First-principles data

Q: What does r²SCAN+rVV10//rev-vdW-DF2 give for the surface reaction CH3NC_ads → CH2NC_ads + H_ads on single-crystal Mo(111) (remark: not checked against measurements)?
A: The surface reaction energy ΔE, each adsorbate in its own cell is -0.15 eV.

Task: estimate the optB88-vdW//rev-vdW-DF2 result for the elementary step *PF → *F + *P on Ru(0001) (remark: not checked against measurements).
Answer: surface reaction energy ΔE, each adsorbate in its own cell -0.01 eV